Computed values

orthorhombic Cr-Rh compound CrRh₂ (010) surface in Cmcm, 6.8 Å thin film; r2SCAN+rVV10; surface energy per unit area: 3.36 J/m²
orthorhombic strontium magnesium germanide (SrMgGe₃) in Cmcm, (110)-oriented surface, 8.5 Å thin film; r2SCAN+rVV10 (remark: doubtful: it includes the strain energy of another functional's geometry); surface energy per unit area: 0.93 J/m²
orthorhombic CKN (001) surface in Pmmn, 5.3 Å thin film; DFT-PBEsol; surface energy per unit area: 0.29 J/m²
Ca5Mg in P-6m2, (11-20) surface, 5.7 Å film; DFT-r2SCAN; surface energy per unit area: 0.53 J/m²
monoclinic Sr-Zn-Sn compound Sr₃Zn₂Sn₄ (110) surface in C2/m, 8.7 Å thin film; r2SCAN+D3(BJ)-ATM; surface energy per unit area: 0.73 J/m²
hexagonal Li-Yb-Pb compound LiYbPb (11-20) surface in P-6m2, 7.3 Å thin film; MACE-MPA-0 (machine-learned potential); surface energy per unit area: 0.69 J/m²
orthorhombic Zr-Co-Al compound Zr₂Co₂Al (010) surface in Immm, 15.6 Å thin film; DFT (LDA) (remark: doubtful: it includes the strain energy of another functional's geometry); surface energy per unit area: 2.33 J/m²
hexagonal AlCOY (11-20) surface in P6₃mc, 8.6 Å thin film; BEEF-vdW (remark: doubtful: it includes the strain energy of another functional's geometry); surface energy per unit area: 1.72 J/m²
hexagonal Hf-Ga-Bi compound Hf₆GaBi₂ (10-10) surface in P-62m, 13.1 Å thin film; SevenNet-l3i5 (machine-learned potential); surface energy per unit area: 0.80 J/m²
monoclinic calcium zinc phosphide (CaZnP) in C2/m, (001)-oriented surface, 12.5 Å thin film; PET-OMat-S (machine-learned potential); surface energy per unit area: 0.46 J/m²
monoclinic Zr-Ni compound Zr₂Ni₇ (001) surface in C2/m, 11.9 Å thin film; DFT-PBEsol; surface energy per unit area: 2.42 J/m²
tetragonal Hf-Ga-Al compound HfGaAl (100) surface in P4/nmm, 3.8 Å thin film; DFT-r2SCAN; surface energy per unit area: 1.74 J/m²
orthorhombic perovskite GeO₃Zn (100) surface, 7.6 Å thin film; SevenNet-0 (machine-learned potential); surface energy per unit area: 0.72 J/m²
hexagonal Ti-Al compound Ti₂Al (10-10) surface in P6₃/mmc, 3.9 Å thin film; DFT-PBEsol; surface energy per unit area: 2.38 J/m²
hexagonal La-Pt-In compound La₃Pt₂In₃ (10-10) surface in P-62m, 6.7 Å thin film; DFT-PBEsol; surface energy per unit area: 1.20 J/m²
La2PdO2 in I4/mmm, (100) surface, 3.9 Å film; AM05 (remark: doubtful: it includes the strain energy of another functional's geometry); surface energy per unit area: 0.77 J/m²
Sm2O3 in P-3m1, (0001) surface, 11.5 Å film; DFT-PBEsol; surface energy per unit area: 0.83 J/m²
tetragonal Mg-Pd-Au compound Mg₄Pd₅Au (101) surface in P4/mmm, 12.6 Å thin film; PET-OMat-S (machine-learned potential); surface energy per unit area: 1.28 J/m²
cubic Ca-Y-Ir compound CaYIr (110) surface in F-43m, 21.4 Å thin film; r2SCAN+D3(BJ)-ATM+SOC (remark: doubtful: it includes the strain energy of another functional's geometry); surface energy per unit area: 1.13 J/m²
monoclinic Ti-Nb compound TiNb₄ (100) surface in C2/m, 6.7 Å thin film; SG4; surface energy per unit area: 2.71 J/m²
Mg2B in C2/m, (100) surface, 10.8 Å film; rMS-RPBEl; surface energy per unit area: 1.04 J/m²
trigonal Ti-Co-Ga compound Ti₂Co₃Ga (10-10) surface in P-3m1, 3.5 Å thin film; r2SCAN+rVV10 (remark: doubtful: it includes the strain energy of another functional's geometry); surface energy per unit area: 2.83 J/m²
tetragonal Pd-Cu compound PdCu₂ (001) surface in I4/mmm, 13.4 Å thin film; PET-OMAD-S (machine-learned potential); surface energy per unit area: 1.93 J/m²
FeRh4Si2 in R-3m, (10-11) surface, 3.5 Å film; vdW-DF-C09 (remark: doubtful: it includes the strain energy of another functional's geometry); surface energy per unit area: 2.57 J/m²
monoclinic ordered In₀.₂Ga₀.₈As (010) surface in Cm, 8.1 Å thin film; DFT-r2SCAN; surface energy per unit area: 0.65 J/m²
tetragonal Ir-Co-Al compound IrCoAl₂ (110) surface in P4/mmm, 10.3 Å thin film; DFT-r2SCAN; surface energy per unit area: 2.26 J/m²
Nb3Rh in Fm-3m, (110) surface, 9.0 Å film; DFT-PBEsol; surface energy per unit area: 2.47 J/m²
Sr2CuFeO3S in P4/nmm, (100) surface, 3.8 Å film; DFT-HSE06 (remark: doubtful: it includes the strain energy of another functional's geometry); surface energy per unit area: 0.77 J/m²
orthorhombic Ti-Ni compound TiNi₅ (010) surface in Cmmm, 10.5 Å thin film; DFT (LDA) (remark: doubtful: it includes the strain energy of another functional's geometry); surface energy per unit area: 2.98 J/m²
tetragonal As₂In₄PSb (100) surface in I-42m, 15.4 Å thin film; HISS (remark: doubtful: it includes the strain energy of another functional's geometry); surface energy per unit area: 1.11 J/m²
tetragonal uranium nickel antimonide (UNiSb₂) in P4/nmm, (100)-oriented surface, 8.6 Å thin film; DFT-PBEsol; surface energy per unit area: 1.23 J/m²
rhombohedral Ir-Ni compound IrNi (10-10) surface in R-3m, 6.1 Å thin film; DFT-HSE06 (remark: doubtful: it includes the strain energy of another functional's geometry); surface energy per unit area: 2.74 J/m²